Computed values

r2SCAN meta-GGA gives Ga2In6Ca (C2/m, monoclinic) an elastic stiffness C46 of 3.2 GPa.
r2SCAN+rVV10 gives C22H24La2O16 (P-1) an elastic stiffness C24 of 0.7 GPa, an elastic stiffness C25 of -0.5 GPa, an elastic stiffness C26 of 7.8 GPa, an elastic stiffness C34 of -7.1 GPa, an elastic stiffness C35 of -0.7 GPa and an elastic stiffness C36 of 1.8 GPa.
r2SCAN+rVV10 predicts that GeSF2 (Pnna, orthorhombic) has an elastic stiffness C44 of 18.3 GPa, an elastic stiffness C55 of 4.6 GPa and an elastic stiffness C66 of 12.3 GPa.
r2SCAN+rVV10 predicts that YLa5P6 (C2/m, monoclinic) has an elastic stiffness C11 of 143 GPa, an elastic stiffness C12 of 41.8 GPa, an elastic stiffness C13 of 54.1 GPa, an elastic stiffness C22 of 143 GPa, an elastic stiffness C23 of 54.2 GPa and an elastic stiffness C33 of 130 GPa.
r2SCAN+rVV10 gives CrSbS4 (C2/m) an elastic stiffness C11 of 32.5 GPa, an elastic stiffness C12 of 10.3 GPa, an elastic stiffness C13 of 16.0 GPa, an elastic stiffness C22 of 148 GPa, an elastic stiffness C23 of 33.3 GPa and an elastic stiffness C33 of 153 GPa.
r2SCAN meta-GGA gives BeLi2Cl4 (Pnma, orthorhombic) an elastic stiffness C44 of 16.1 GPa, an elastic stiffness C55 of 14.4 GPa and an elastic stiffness C66 of 14.4 GPa.
r2SCAN meta-GGA predicts that Y2Rh2Zn3 (C2/m) has an elastic stiffness C11 of 143 GPa, an elastic stiffness C12 of 76.6 GPa, an elastic stiffness C13 of 69.9 GPa, an elastic stiffness C22 of 164 GPa, an elastic stiffness C23 of 105 GPa and an elastic stiffness C33 of 126 GPa.
r2SCAN meta-GGA gives Pt7YSb2 (I4/mmm, tetragonal) an elastic stiffness C11 of 228 GPa, an elastic stiffness C12 of 156 GPa, an elastic stiffness C13 of 143 GPa, an elastic stiffness C33 of 237 GPa, an elastic stiffness C44 of 65.2 GPa and an elastic stiffness C66 of 102 GPa.
r2SCAN meta-GGA predicts that WZr3Ca3N8 (R-3m, rhombohedral) has an elastic stiffness C11 of 385 GPa, an elastic stiffness C12 of 91.6 GPa, an elastic stiffness C13 of 66.2 GPa, an elastic stiffness C33 of 302 GPa, an elastic stiffness C44 of 96.6 GPa and an elastic stiffness C14 of -5.2 GPa.
r2SCAN meta-GGA predicts that CuEr3GeS7 (P6_3, hexagonal) has an elastic stiffness C11 of 134 GPa, an elastic stiffness C12 of 43.4 GPa, an elastic stiffness C13 of 55.1 GPa, an elastic stiffness C33 of 68.0 GPa and an elastic stiffness C44 of 40.8 GPa.
r2SCAN+rVV10 gives C2H10N2Nd2O16S4 (P-1) an elastic stiffness C24 of 2.1 GPa, an elastic stiffness C25 of 2.8 GPa, an elastic stiffness C26 of -3.3 GPa, an elastic stiffness C34 of -4.6 GPa, an elastic stiffness C35 of -11.1 GPa and an elastic stiffness C36 of -1.0 GPa.
r2SCAN meta-GGA predicts that ordered SrRh2In0.5Ga1.5 (P-4m2, tetragonal) has an elastic stiffness C11 of 146 GPa, an elastic stiffness C12 of 67.0 GPa, an elastic stiffness C13 of 86.4 GPa, an elastic stiffness C33 of 139 GPa, an elastic stiffness C44 of 30.4 GPa and an elastic stiffness C66 of 36.0 GPa.
r2SCAN meta-GGA predicts that IrPdSr2O6 (C2/m, monoclinic) has an elastic stiffness C46 of 5.2 GPa.
r2SCAN+U predicts that Cr2Si2O7 (C2/m) has an elastic stiffness C11 of 294 GPa, an elastic stiffness C12 of 132 GPa, an elastic stiffness C13 of 151 GPa, an elastic stiffness C22 of 272 GPa, an elastic stiffness C23 of 157 GPa and an elastic stiffness C33 of 312 GPa.
r2SCAN+rVV10 predicts that Bi10Ca2O17 (P1, triclinic) has an elastic stiffness C11 of 99.3 GPa, an elastic stiffness C12 of 21.9 GPa, an elastic stiffness C13 of 19.2 GPa, an elastic stiffness C22 of 114 GPa, an elastic stiffness C23 of 20.2 GPa and an elastic stiffness C33 of 58.4 GPa.
r2SCAN meta-GGA predicts that SnPd4Sc (C2/m, monoclinic) has an elastic stiffness C11 of 227 GPa, an elastic stiffness C12 of 141 GPa, an elastic stiffness C13 of 83.9 GPa, an elastic stiffness C22 of 181 GPa, an elastic stiffness C23 of 125 GPa and an elastic stiffness C33 of 229 GPa.